Simulation summary

* 4H-silicon carbide in P6_3mc, Sc-for-Si substitution (ScSi), 4H polytype, charge 0, spin 1/2, on the quasi-cubic site of Si, about Cs symmetry, nucleus: C with 4 Si at 1.90 to 1.93 Å, 3.18 Å from the atom with the most spin: DD-PBE0 on HSE06 geometries isotropic HFCC for ¹³C 1.38 MHz, b(¹³C) (where A∥ = a + 2b) 3.62 MHz, Voronoi atomic spin population ρ 0.033 electrons
* carbon in Fd-3m, Ni substitutional (NiC), charge +1, spin 1/2, about C2v symmetry, nucleus: C with 3 C at 1.47 to 1.52 Å and 1 Ni at 1.75 Å, 1.75 Å from the atom with the most spin, mean of 2 alike: HSE06 isotropic HFCC for ¹³C 42.8 MHz, b(¹³C) (where A∥ = a + 2b) 30.3 MHz, Voronoi atomic spin population ρ 0.238 electrons, l = 0 projected spin population in the atom's PAW sphere 0.011 electrons, p-orbital spin population in the atom's PAW sphere 0.158 electrons